tetragonal perovskite strontium zirconate by DFT (PBEsol) => density 5.501 g/cm³, mean distance to the nearest neighbour 2.184 Å, lattice constant a 5.736 Å, lattice constant c 8.324 Å, mean distance from the Zr site to its 6 nearest neighbours 2.085 Å; vs measured: density 5.3 g/cm³ (tetragonal perovskite, 1173 K, theoretical density), a = 5.85, c = 8.295 Å (tetragonal, high-temperature form, above 900 C)
Zr3TiO8 in C222 by DFT (PBE) => density 4.488 g/cm³, mean distance to the nearest neighbour 2.026 Å, lattice constant a 5.612 Å, lattice constant b 10.55 Å, lattice constant c 5.621 Å, mean distance from the Zr site to its 6 nearest neighbours 2.103 Å
CuHg3 in P63/mmc by DFT (PBEsol) => density 14.37 g/cm³, mean distance to the nearest neighbour 2.819 Å, lattice constant a 6.316 Å, lattice constant c 4.452 Å, shortest distance from Hg to another atom 2.819 Å
SrPbSbI in R3m by rev-vdW-DF2 => density 5.908 g/cm³, mean distance to the nearest neighbour 3.197 Å, lattice constant a 4.628 Å, lattice constant c 24.71 Å, mean distance from the Sb site to its 6 nearest neighbours 3.185 Å
Zn5S2SeTe2 in R3m by DFT (PBEsol) => density 5.181 g/cm³, mean distance to the nearest neighbour 2.423 Å, lattice constant a 4.036 Å, lattice constant c 49.42 Å, mean distance from the Zn site to its 4 nearest neighbours 2.476 Å
PbTa2S6 in No. 12 by PBE+D3(BJ) => density 7.078 g/cm³, mean distance to the nearest neighbour 2.520 Å, lattice constant a 11.02 Å, lattice constant b 3.226 Å, lattice constant c 10.29 Å, β of the conventional cell 102.4 °
Pt3Pd3Si2 in No. 47 by DFT (PBEsol) => density 14.11 g/cm³, mean distance to the nearest neighbour 2.695 Å, lattice constant a 3.836 Å, lattice constant b 3.883 Å, lattice constant c 7.588 Å, mean distance from the Pt site to its 12 nearest neighbours 2.715 Å
PdNiCo10 in No. 156 by DFT (PBE) => density 9.233 g/cm³, mean distance to the nearest neighbour 2.460 Å, lattice constant a 2.535 Å, lattice constant c 24.39 Å, mean distance from the Pd site to its 12 nearest neighbours 2.609 Å
YSc4N5 in No. 166 by DFT (r2SCAN) => density 4.652 g/cm³, mean distance to the nearest neighbour 2.286 Å, lattice constant a 3.246 Å, lattice constant c 39.75 Å, mean distance from the Y site to its 6 nearest neighbours 2.372 Å
HgCuAg2As2S6 in No. 1 by DFT (r2SCAN) => density 5.376 g/cm³, mean distance to the nearest neighbour 2.331 Å, lattice constant a 6.472 Å, lattice constant b 6.482 Å, lattice constant c 7.643 Å, mean distance from the Cu site to its 4 nearest neighbours 2.317 Å
Sn2CdCuO6 in No. 146 by DFT (PBE) => density 6.694 g/cm³, mean distance to the nearest neighbour 2.098 Å, lattice constant a 5.473 Å, lattice constant c 14.61 Å, mean distance from the Cu site to its 6 nearest neighbours 2.180 Å
TiSnS4 in No. 115 by DFT (PBEsol) => density 4.150 g/cm³, mean distance to the nearest neighbour 2.439 Å, lattice constant a 4.224 Å, lattice constant c 6.613 Å, mean distance from the Sn site to its 4 nearest neighbours 2.511 Å